First-principles data

ordered Mg0.125Zn0.875Se [No. 216], phosphorus in an interstitial position (P_i), atomically ordered alloy by DFT (r2SCAN) (remark: the guest may have taken a host atom's site) => shortest P–Se bond length, q = +3 2.29 Å